Computed values

At the r2SCAN+rVV10 shifted to the HSE06 gap level, C4H6N8O4 (Fdd2) shows an onset of direct absorption at 1 per μm of 4.58 eV, a theoretical onset above band gap of 0.05 eV, an onset of direct absorption at 10 per μm of 4.61 eV, a direct absorption at 589 nm of 0.00 per μm and an efficiency of an ideal solar cell 0.5 μm thick by direct absorption of 0.0 %.

According to r2SCAN+rVV10 shifted to the HSE06 gap, C8H8N2O2 (P-1) has an onset of direct absorption at 1 per μm of 3.86 eV, a theoretical onset above band gap of 0.00 eV, an onset of direct absorption at 10 per μm of 3.91 eV, a direct absorption at 589 nm of 0.00 per μm and an efficiency of an ideal solar cell 0.5 μm thick by direct absorption of 0.1 %.

At the r2SCAN shifted to the HSE06 gap level, LiLuW2O8 (lithium lutetium tungsten oxide) (P2/c) shows an onset of direct absorption at 1 per μm of 5.28 eV, a theoretical onset above band gap of 0.17 eV, an onset of direct absorption at 10 per μm of 5.33 eV, a direct absorption at 589 nm of 0.00 per μm and an efficiency of an ideal solar cell 0.5 μm thick by direct absorption of 0.0 %.

At the r2SCAN shifted to the HSE06 gap level, Fr2BeH4 (francium beryllium hydride) (Pnma) shows an onset of direct absorption at 1 per μm of 5.12 eV, a theoretical onset above band gap of 0.06 eV, an onset of direct absorption at 10 per μm of 5.36 eV, a direct absorption at 589 nm of 0.00 per μm and an efficiency of an ideal solar cell 0.5 μm thick by direct absorption of 0.0 %.

At the r2SCAN shifted to the HSE06 gap level, Tb(SO4)(OH) (P21/c) (remark: 4f levels left out) shows an onset of direct absorption at 1 per μm of 7.75 eV, a theoretical onset above band gap of 0.18 eV, an onset of direct absorption at 10 per μm of 7.99 eV, a direct absorption at 589 nm of 0.00 per μm and an efficiency of an ideal solar cell 0.5 μm thick by direct absorption of 0.0 %.

At the r2SCAN shifted to the HSE06 gap level, Lu3Y13O24 (lutetium yttrium oxide) (P1) shows an onset of direct absorption at 1 per μm of 5.61 eV, a theoretical onset above band gap of 0.07 eV, an onset of direct absorption at 10 per μm of 6.46 eV, a direct absorption at 589 nm of 0.00 per μm and an efficiency of an ideal solar cell 0.5 μm thick by direct absorption of 0.0 %.

According to r2SCAN shifted to the HSE06 gap, CuZn2F6 (copper zinc fluoride) (P42/mnm) has an onset of direct absorption at 1 per μm of 5.16 eV, a theoretical onset above band gap of 0.73 eV, an onset of direct absorption at 10 per μm of 5.98 eV, a direct absorption at 589 nm of 0.00 per μm and an efficiency of an ideal solar cell 0.5 μm thick by direct absorption of 0.0 %.

At the r2SCAN+rVV10 shifted to the HSE06 gap level, C4H12BrN (P4/nmm) shows an onset of direct absorption at 1 per μm of 6.20 eV, a theoretical onset above band gap of 0.07 eV, an onset of direct absorption at 10 per μm of 6.32 eV, a direct absorption at 589 nm of 0.00 per μm and an efficiency of an ideal solar cell 0.5 μm thick by direct absorption of 0.0 %.